First-principles data

Q: What does r2SCAN with HSE06 band edges give for the point defect Si_B in Mg3(BO3)F3 in P6_3/m?
A: The photoluminescence linewidth at 300 K for recombination of a valence-band hole with the defect in charge state 0 is 0.98 eV.

Q: What does r2SCAN with HSE06 band edges give for the point defect Li_Zn in BaZn2(AsO4)2 in P2_1/c (site 4e at 0.43 0.08 0.72) (remark: further charges may be stable)?
A: The emission linewidth at 300 K for electron capture by the 0 charge state is 0.74 eV.